{"compound": "Al(CH3CH(CH2)CH3)2(Me-amd) adsorbed on Al/Cu-terminated θ-CuAl2(101)", "system": "Me-amd: N,N'-dimethylacetamidinate", "method": "rev-vdW-DF2", "remark": "this method missed its lab check", "adsorption energy ΔE_ads (exothermic negative) [eV]": -1.59, "formation energy relative to Al(s), CH₄(g), NH₃(g) and H₂(g) [eV]": 6.86}
{"compound": "CH2CHCHCH2 adsorbed on Rh(211) precovered with 5.6 O per nm²", "system": "1.07 nm² cell", "method": "RPBE//rev-vdW-DF2", "remark": "the same calculation in rev-vdW-DF2 missed its lab check on clean surfaces; the layer rearranges into a higher form than its reference, and a lower one may exist; the search may have missed a lower arrangement of the layer", "adsorption energy ΔE_ads (exothermic negative) [eV]": -0.97, "ΔE_ads relative to the clean surface (positive = weaker adsorption) [eV]": 0.77}
{"compound": "Al(CH3CH(CH2)CH3)3 adsorbed on Al-terminated RuAl(100) precovered with 1.9 acac per nm²", "system": "1.61 nm² cell, acac: acetylacetonate", "method": "optB88-vdW//rev-vdW-DF2", "remark": "the same calculation in rev-vdW-DF2 missed its lab check on clean surfaces", "adsorption energy ΔE_ads (exothermic negative) [eV]": -2.23}
{"compound": "CF₄* on rutile TiO₂(110) fluorinated with 5.2 on-top and 5.2 bridging F per nm²", "system": "molecularly adsorbed at 0.87 per nm²", "method": "ωB97M-V//r2SCAN+rVV10", "remark": "not checked against measurements; depends on the slab's thickness; the surface is metastable, as it has a lower form", "adsorbate binding energy Eb (more negative = stronger binding) [eV]": -0.21}
{"compound": "CO adsorbed on GaAs(100)-(2×2), ending in As dimers with one H each", "system": "coverage 0.78 per nm², intact", "method": "r2SCAN+rVV10", "remark": "not checked against measurements", "adsorbate binding energy Eb (more negative = stronger binding) [eV]": -0.19}
{"compound": "HfCp(NMe2)3 adsorbed on hydroxylated β-Ga2O3(010), with 5.8 terminal OH and 5.8 bridging OH per nm²", "system": "molecularly adsorbed at 0.73 per nm²", "method": "ωB97M-V//r2SCAN+rVV10", "remark": "not checked against measurements; at best metastable, as a reacted form is lower in r2SCAN+rVV10", "adsorbate binding energy Eb (more negative = stronger binding) [eV]": -1.26}
{"compound": "adsorbed MoO₂Br₂ on the silicon-terminated (110) surface of Mo₃Si already bearing 3.7 N(CH₃)₂ per square nanometer", "system": "A = 1.35 nm²", "method": "optB88-vdW//rev-vdW-DF2", "remark": "the same calculation in rev-vdW-DF2 missed its lab check on clean surfaces; the layer rearranges into a higher form than its reference, and a lower one may exist; the search may have missed a lower arrangement of the layer", "adsorption energy ΔE_ads (exothermic negative) [eV]": -2.62}
{"compound": "Si₂H₆ on N(CH₃)₂-precovered (4.0 nm⁻²) Si-terminated tetragonal WSi₂(112)", "system": "A = 1.24 nm²", "method": "rev-vdW-DF2", "remark": "this method missed its lab check on clean surfaces", "adsorption energy ΔE_ads (exothermic negative) [eV]": -0.34, "ΔE_ads relative to the clean surface (positive = weaker adsorption) [eV]": 0.05}
{"compound": "Al(C₂H₅)₂F* on Al-terminated NiAl(100)", "method": "RPBE//rev-vdW-DF2", "remark": "the same calculation in rev-vdW-DF2 missed its lab check; some starts fell apart, so it may be short-lived", "adsorption energy ΔE_ads (exothermic negative) [eV]": -1.09, "formation energy relative to Al(s), CH₄(g), HF(g) and H₂(g) [eV]": 0.85}
{"compound": "OH adsorbed on GaN(10-10), with one NH2 on each top Ga and one H on each top N", "system": "coverage 1.01 per nm², intact", "method": "rev-vdW-DF2//r2SCAN+rVV10", "remark": "not checked against measurements; at best metastable, as a reacted form is lower in r2SCAN+rVV10", "adsorbate binding energy Eb (more negative = stronger binding) [eV]": -1.14}
{"compound": "RhF₆ adsorbed on a MnP-type RhSi(011) slab (axes b < a < c), Si-terminated and precovered with 12.6 Si per nm²", "system": "A = 1.58 nm²", "method": "optB88-vdW//rev-vdW-DF2", "remark": "the same calculation in rev-vdW-DF2 missed its lab check on clean surfaces; the surface itself rearranges; the layer rearranges into a higher form than its reference, and a lower one may exist; an adsorbed state may be short-lived; it may split as it lands; the search may have missed a lower arrangement of the layer", "adsorption energy ΔE_ads (exothermic negative) [eV]": -8.14}
{"compound": "SiCl4 adsorbed on Si-terminated CoSi2(111) precovered with 3.4 (Cp) per nm²", "system": "1.49 nm² cell", "method": "rev-vdW-DF2", "remark": "this method missed its lab check on clean surfaces; the search may have missed a lower arrangement of the layer", "adsorption energy ΔE_ads (exothermic negative) [eV]": -0.42}